Formula	Space group	Method	Remark	Magnetic moment per atom [μB/atom]
Ba₅Ir₄VO₁₈	P1	r²SCAN	the magnetic order is undecided	0.04
CoNi₇	Fm3̄m	r²SCAN	-	0.86
Mg₂AsN₃	Imm2	r²SCAN	-	0.00
MgZr3N4	Pm-3m	r²SCAN	-	0.00
Cu2CoB2O6	P21/c	r2SCAN+U	-	0.00
TaRuSi	Ima2	r2SCAN+rVV10	-	0.00
LiBiP₄O₁₂	C2/c	HSE	-	0.00
Mn3Co4Ge6	Cmm2	r²SCAN	-	0.80
La₂PdGa₇	P4mm	r²SCAN	-	0.00
Y₂RhGa	P2₁/m	r²SCAN	-	0.00
BaCdSbF	P4/nmm	HSE06+D3	-	0.00
CaAcHg₂	Fm3̄m	r²SCAN	-	0.00
ScHf₅N₆	C2/m	r²SCAN	-	0.00
Rb₂PdSe₂	Immm	r²SCAN	-	0.00
Hg11Cd12CoO24	C2/m	r²SCAN	the magnetic order is undecided	0.06
LuZnGaO4	R3m	r²SCAN	-	0.00